DFT results

SnP2S6 [R3]
functional: DFT-PBEsol
volume: 22.9 Å³/atom